Simulation summary

At the DFT-r2SCAN level, In2GaAl3As6 (P-4m2) (remark: without LO-TO splitting) shows a highest-frequency Γ mode without LO–TO splitting of 377 cm⁻¹.
According to DFT-PBEsol, MgSeO4 (magnesium selenate) (Cmcm) (remark: without LO-TO splitting) has a highest-frequency Γ mode without LO–TO splitting of 941 cm⁻¹.
According to rev-vdW-DF2, Au3In (Pm-3m) (remark: without LO-TO splitting) has a highest-frequency Γ mode without LO–TO splitting of 134 cm⁻¹.
At the PET-OMat-S (machine-learned potential) level, TlBiS2 (R3m) (remark: without LO-TO splitting) shows a highest-frequency Γ mode without LO–TO splitting of 238 cm⁻¹.
According to DFT-PBEsol, Sc3ZrCu2 (P4/mmm) (+2.4% biaxial strain in the (001) plane, other dimensions held) (remark: without LO-TO splitting) has a highest-frequency Γ mode without LO–TO splitting of 213 cm⁻¹.
According to DFT-PBEsol, Hf2CS (R3m) (remark: without LO-TO splitting) has a highest-frequency Γ mode without LO–TO splitting of 604 cm⁻¹.
According to DFT-PBEsol, linzhiite (iron disilicide) (-1% uniaxial strain along [001]) (remark: without LO-TO splitting) has a highest-frequency Γ mode without LO–TO splitting of 571 cm⁻¹.
According to DFT-PBEsol, CsKZrF6 (P312) (remark: without LO-TO splitting) has a highest-frequency Γ mode without LO–TO splitting of 559 cm⁻¹.